Crystal, Case, Functional, Remark, Result
hydrogenated amorphous silicon carbonitride (SiCN:H) with 39% H (modelled as Si36N22C28H54), "reaction Si-H + HCl → Si-Cl + H2 of one molecule with one Si-H bond, at one 1.5 Å bond picked for a low transition state, with the attacked Si bonded to 1 H, 2 N and 1 C, and the leaving H to 1 Si", PBE0-D3(BJ) on r2SCAN+rVV10 geometries, "barely checked against measurements; the glass is a bond-switching model; probably about 0.2 eV too low, to judge by coupled cluster on molecules", transition-state energy (relative to the free gas and the empty glass) 0.57 eV; activation barrier (from the molecule's lowest state beside the bond) 0.31 eV
non-crystalline SiO2 with 4.1 surface OH groups per square nanometer, "reaction Ru(chd)(CO)3 → Ru(chd)(CO)2* + CO (Ru(chd)(CO)3 = tricarbonyl(1,3-cyclohexadiene)ruthenium) at a full inhibitor layer of bis(dimethylamino)dimethylsilane (bound by SiMe2(NMe2)2 + H* → SiC4H12N* + C2H7N; 2.1 per nm²), 1.45 nm² supercell", HSE06-D3(BJ)//r2SCAN+rVV10, not checked against measurements; one patch of a glass that a learned potential made; the slab has a lower form, "transition-state energy (relative to the separated reactants) 1.61 eV; activation barrier (from the adsorbed state) 2.40 eV; shift of the transition-state energy by the inhibitor (inhibited less uninhibited surface, each at its best site) 0.82 eV; reaction energy (from the separated reactants to the adsorbed products) 1.22 eV; reaction energy (from the separated reactants to the separated products) 1.25 eV"
Cu2O(100) with 5.6 bridging OH per nm² (a model of copper's native oxide), "reaction Ru(PhEt)(Et-chd) → Ru(PhEt)* + Et-chd (Ru(PhEt)(Et-chd) = (1-ethyl-1,4-cyclohexadiene)(ethylbenzene)ruthenium), 1.43 nm² cell", r2SCAN+rVV10, this method missed its lab check on barriers; a higher saddle may lie on the way; a lower path may exist, transition-state energy (relative to the separated reactants) 1.28 eV
pristine C54-TiSi2(001), "reaction C3H9Si* + H2 → C3H10Si + H* at a full inhibitor layer of (dimethylamino)trimethylsilane (bound by SiMe3(NMe2) → SiC3H9* + C2H6N*; 1.3 per nm²), 1.57 nm² supercell", rev-vdW-DF2//r2SCAN+rVV10, r2SCAN+rVV10 missed its lab check on layers' densities and losses; a higher saddle may lie on the way; the slab has a lower form, transition-state energy (relative to the separated reactants) 0.22 eV
bare Ru(0001) surface, "reaction HfCp(NMe2)3 → Hf(C5H5)(NMe2)2* + NMe2* (HfCp(NMe2)3 = (cyclopentadienyl)tris(dimethylamido)hafnium) at a full inhibitor layer of thiophene (bound by thiophene → C4H4S*; 2.5 per nm²), 1.57 nm² supercell", r2SCAN+rVV10, not checked against measurements, "transition-state energy (relative to the separated reactants) 1.26 eV; activation barrier (from the adsorbed state) 2.27 eV; shift of the transition-state energy by the inhibitor (inhibited less uninhibited surface, each at its best site) 3.75 eV; reaction energy (from the separated reactants to the adsorbed products) 0.66 eV"
organosilicate glass (SiCOH) with CH3/Si = 1 (Si22C22O33H66 model), "reaction Si-O + H2 → Si-H + H-O of one molecule with one Si-O bond, scissile bond 1.63 Å, one site picked for low product energy, Si reaction center bound to 3 O and 1 C, departing O bound to 2 Si at 135° from the scissile bond", r2SCAN+rVV10, "barely checked against measurements; the glass is a bond-switching model; probably about 0.2 eV too low, to judge by coupled cluster on molecules", transition-state energy (relative to the free gas and the empty glass) 2.52 eV; activation barrier (from the molecule's lowest state beside the bond) 2.27 eV
non-crystalline HfO2 with 6.7 surface OH groups per square nanometer, "reaction HfCl4 → HfCl3* + Cl* at a full inhibitor layer of ethanethiol (bound by EtSH + OH* → C2H5S* + H2O; 3.3 per nm²), 1.19 nm² supercell", optB88-vdW//r2SCAN+rVV10, not checked against measurements; one patch of a glass that a learned potential made; the top may be a constrained point on the way into the layer, "transition-state energy (relative to the separated reactants) -0.27 eV; shift of the transition-state energy by the inhibitor (inhibited less uninhibited surface, each at its best site) 1.73 eV"
amorphous MoO3 with 4.1 OH per nm² (a model of molybdenum's native oxide), "reaction [C4H9S]* + MoCl5 → Cl* + [C4H9S]MoCl4 at a full inhibitor layer of butanethiol (bound by BuSH + OH* → C4H9S* + H2O; 4.1 per nm²), less one molecule per cell,, 1.46 nm² cell", optB88-vdW//r2SCAN+rVV10, not checked against measurements; one patch of a glass that a learned potential made, transition-state energy (relative to the separated reactants) -0.43 eV; activation barrier (from the adsorbed state) 0.68 eV
bare W(110) surface, "reaction [C2H3O2]* + MoCp2H2 → H* + [C2H3O2]MoH(C5H5)2* (MoCp2H2 = bis(cyclopentadienyl)dihydridomolybdenum) at a full inhibitor layer of acetic acid (bound by AcOH → C2H3O2* + ½ H2; 7.4 per nm²), 1.48 nm² supercell", optB88-vdW//r2SCAN+rVV10, "not checked against measurements; from a constrained structure, not a true saddle", transition-state energy (relative to the separated reactants) 8.49 eV; activation barrier (from the adsorbed state) 9.09 eV
a-Si3N4 with 4.3 NH2/nm² and 4.3 NH/nm², "reaction N-H* + RuCp2 → N-Ru(C5H5)* + CpH (RuCp2 = bis(cyclopentadienyl)ruthenium) at a full inhibitor layer of acetylacetone (enol) (bound by Hacac + NH2* → C5H7O2* + NH3; 3.4 per nm²), less one molecule per cell,, 1.16 nm² supercell", HSE06-D3(BJ)//r2SCAN+rVV10, not checked against measurements; its edge-sharing tetrahedra may be unusually reactive; one patch of a glass that a learned potential made; the slab has a lower form, "transition-state energy (relative to the separated reactants) 3.34 eV; activation barrier (from the adsorbed state) 4.08 eV; shift of the transition-state energy by the inhibitor (inhibited less uninhibited surface, each at its best site) 1.48 eV; reaction energy (from the separated reactants to the adsorbed products) 2.61 eV; reaction energy (from the separated reactants to the separated products) 2.70 eV"
"a-TiO2 with chemisorbed Ru(EtCp) (OH: 4.1 nm⁻², bound through O, formed from Ru(EtCp)2 + O-H* with EtCpH released)", "reaction Ru(EtCp)* + H2 → RuH(EtCp)* + H* (with that H on an atom that held the fragment), 1.46 nm² supercell", rev-vdW-DF2//r2SCAN+rVV10, not checked against measurements; one patch of a glass that a learned potential made, transition-state energy (relative to the separated reactants) 0.38 eV; reaction energy (from the separated reactants to the adsorbed products) -0.51 eV
bare Cu(111), "reaction HfCp(NMe2)3 → Hf(C5H5)(NMe2)2* + NMe2* (HfCp(NMe2)3 = (cyclopentadienyl)tris(dimethylamido)hafnium) at a full inhibitor layer of 1-hexyne (bound by BuCCH → C6H9* + ½ H2; 6.1 per nm²), 1.48 nm² cell", r2SCAN+rVV10, "not checked against measurements; a surface atom is drawn up, over an unknown barrier; from a constrained structure, not a true saddle; its electronic state is in doubt", "transition-state energy (relative to the separated reactants) 4.02 eV; activation barrier (from the adsorbed state) 4.51 eV; shift of the transition-state energy by the inhibitor (inhibited less uninhibited surface, each at its best site) 4.79 eV"
"disordered RuO2 layer on Ru(0001), with 3.8 OH per nm² (a model of ruthenium's native oxide)", "reaction [C4H9S]* + Ru(tmm)(CO)3 → [C4H9S]Ru(tmm)(CO)2* + CO (Ru(tmm)(CO)3 = tricarbonyl(trimethylenemethane)ruthenium) at a full inhibitor layer of butanethiol (bound by BuSH + OH* → C4H9S* + H2O; 3.8 per nm²), 1.57 nm² cell", r2SCAN+rVV10, not checked against measurements; one patch of a glass that a learned potential made, transition-state energy (relative to the separated reactants) 1.34 eV; activation barrier (from the adsorbed state) 1.98 eV; reaction energy (from the separated reactants to the adsorbed products) 1.29 eV; reaction energy (from the separated reactants to the separated products) 1.40 eV
bare Mo(110), "reaction Ru(EtCp)2 → C14H17Ru* + H* (by C-H scission; Ru(EtCp)2 = bis(ethylcyclopentadienyl)ruthenium) at a full inhibitor layer of pyridine (bound by pyridine → C5H4N* + ½ H2; 4.6 per nm²), 1.54 nm² cell", optB88-vdW//r2SCAN+rVV10, "not checked against measurements; the inhibitors move aside, over an unknown barrier", "transition-state energy (relative to the separated reactants) 1.16 eV; activation barrier (from the adsorbed state) 2.09 eV; shift of the transition-state energy by the inhibitor (inhibited less uninhibited surface, each at its best site) 3.64 eV; reaction energy (from the separated reactants to the adsorbed products) 0.69 eV"
non-crystalline Al2O3 with 7.2 surface OH groups per square nanometer, "reaction Mo(C6H6)2 → Mo(C6H6)* + C6H6 at a full inhibitor layer of acetic acid (bound by AcOH + OH* → C2H3O2* + H2O; 5.4 per nm²), less one molecule per cell,, 1.11 nm² supercell", optB88-vdW//r2SCAN+rVV10, not checked against measurements; a lower path may exist; a structure isn't fully relaxed; an unconfirmed saddle; one patch of a glass that a learned potential made; the reference layer relaxed to a lower form; the slab has a lower form, "transition-state energy (relative to the separated reactants) 0.63 eV; shift of the transition-state energy by the inhibitor (inhibited less uninhibited surface, each at its best site) 0.01 eV"
clean TiN(100) surface, "reaction [C5H8O2]H* + RuO4 → [C5H8O2]ORuO2(OH)* at a full inhibitor layer of pivalic acid (bound by tBuCOOH → C5H9O2* + ½ H2; 3.9 per nm²), 1.78 nm² supercell", rev-vdW-DF2//r2SCAN+rVV10, not checked against measurements; an unconfirmed saddle; the reference layer relaxed to a lower form, transition-state energy (relative to the separated reactants) 0.60 eV
vitreous InGaZnO4, "reaction In-O + H2O → In-OH + H-O of one molecule with one In-O bond, at one 2.27 Å bond picked as typical, with the attacked In bonded to 6 O, and the leaving O to 2 Ga, 1 Zn and 1 In at angles of 95°, 96° and 96° to the bond", rev-vdW-DF2 on r2SCAN+rVV10 geometries, "barely checked against measurements; a learned potential made the glass; other bonds change too; probably about 0.2 eV too low, to judge by coupled cluster on molecules; the search is unsure in glasses with a metal; the attacked bond doesn't fully break; a higher saddle may lie on the way", transition-state energy (relative to the free gas and the empty glass) 1.28 eV
amorphous WO3 with 4.1 OH per nm² (a model of tungsten's native oxide), "reaction [C2H3O2]* + MoO2Cl2 → Cl* + [C2H3O2]MoO2Cl at a full inhibitor layer of acetic acid (bound by AcOH + OH* → C2H3O2* + H2O; 3.4 per nm²), 1.46 nm² cell", ωB97M-V//r2SCAN+rVV10, not checked against measurements; one patch of a glass that a learned potential made, transition-state energy (relative to the separated reactants) 1.01 eV; activation barrier (from the adsorbed state) 1.95 eV; reaction energy (from the separated reactants to the adsorbed products) -0.24 eV; reaction energy (from the separated reactants to the separated products) 0.16 eV
"Si(111) capped by a monolayer of H, one on each topmost Si", "etch step (*Si)SiCl3 + Cl(g) → *Si• + SiCl4(g) (Cl• breaking the last Si-Si back bond), 1.15 nm² surface cell", rev-vdW-DF2//r2SCAN+rVV10, r2SCAN+rVV10 missed its lab check on barriers; a barrierless path may exist; a lower path may exist; semilocal DFT tends to lower or remove radicals' barriers; the saddle covers only part of the step; the saddle may be that of another motion; without the halogen atom's spin-orbit coupling, transition-state energy (relative to the separated reactants) -0.45 eV
amorphous Si2N2O, "reaction Si-O + H2O → Si-OH + H-O of one molecule with one Si-O bond, mean over 3 typical bonds", r2SCAN on r2SCAN+rVV10 geometries, "barely checked against measurements; a learned potential made the glass; probably about 0.2 eV too low, to judge by coupled cluster on molecules; at some sites the attacked bond doesn't fully break", transition-state energy (relative to the free gas and the empty glass) 2.50 eV